- NiAl(110) with 4.3 Cl per nm² on its terrace, etch step *NiCl + *Cl → NiCl2(g) (the Ni is an adatom, and takes Cl from the terrace), 0.92 nm² cell: RPBE//r2SCAN+rVV10 (remark: not checked against measurements; the open-shell product is less sure; the product is barely a minimum) reaction energy of the product desorption step 1.42 eV
- the gas-phase ligand exchange SiHCl3 + AlI3 → SiCl3I + AlHI2: ωB97X-D3(BJ) Si–H interatomic distance for the bond that reacts in the first reactant 1.47 angstrom, Si-H Mayer BO (reacting bond, reactant 1) 0.94, Hirshfeld charge of Si in the first reactant 0.35 e, internuclear distance of the reacting Al–I bond in the second reactant 2.43 angstrom, Mayer bond order of the reacting Al-I bond in the second reactant 1.29, aluminum partial charge in reactant 2 (Hirshfeld scheme) 0.35 e
- Si30C10O55H30 model of organosilicate glass (SiCOH) with a methyl-to-silicon ratio of 1:3, reaction Si-CH3 + H2O → Si-OH + CH4 of one molecule with one Si-CH3 bond, in the product state for a single 1.83 Å bond selected for its low transition-state energy, attacked Si coordinated by 3 O and 1 C, leaving C by 3 H and 1 Si at 109°, 111° and 113° to that bond: r2SCAN+rVV10 (remark: the glass is a bond-switching model) partial charge of the attacked silicon from Bader analysis 3.26 e, net Bader charge on the reacting molecule's O -1.48 e
- [Cu(NH2OH)(H2O)3]⁺(aq) + NH2OH(aq) ⇌ [Cu(NH2OH)2]⁺(aq) + 3 H2O, ligand, in any protonation state: hydroxylamine: r2SCAN-D4/SMD//B3LYP-D4 with 12 explicit outer waters (remark: the same calculation in ωB97M-V/SMD missed its lab check; the method's mean absolute error on like measurements is 1.9 log units) log10 of the stability constant at 25 °C 4.0